Calculated properties

α-cristobalite SiO$_{2}$(101) slab with single (Q3) silanols at a coverage of 4.9 nm⁻², C atom (bonded to 3 H and C; one of 5 alike) of intact adsorbed Nb(OEt)5, 0.61 nm⁻² coverage by r2SCAN ΔSCF on r2SCAN+rVV10 geometries (remark: its lab check passed, but had no case like this) => BE(C 1s) relative to E$_{vac}$ of the surface prior to adsorption (single-line experimental calibration) 289.78 eV